DFT results

SCAN gives a neutral molybdenum-on-hafnium antisite defect (MoHf) in monoclinic HfTiMo2N2 [Pm, No. 6] (24-atom host supercell) a density of states within about 0.4 eV of the Fermi level of 0.494 states/eV per atom.
r²SCAN predicts that the (101) surface of tetragonal ZrVAg [P4/nmm, No. 129] (11.8 Å slab) has a mean distance to the nearest neighbour of 2.693 Å, a distance between the film's outermost nuclei of 10.74 Å and a shortest distance between two atoms of 2.381 Å.
When PbMoO4 (I41/a) is measured, the formation enthalpy is -1051.9 kJ/mol (wulfenite, 298.15 K). r²SCAN gives wulfenite (PbMoO4) [I41/a] a formation energy of -2.02 eV/atom.
r²SCAN predicts that a neutral carbon self-interstitial (C_i) in orthorhombic Hf2Ta2C3N [Pmmm, No. 47] (32-atom simulation cell, with respect to the elemental phases) has a formation energy of 3.80 eV.